According to SCAN, rhombohedral Ce2 Ir9 La1 [#160] (remark: doubtful: it includes the strain energy of another functional's geometry) has a ΔE_mix vs. R-3m LaIr3 and R-3m CeIr3 of 8.994 meV atom⁻¹.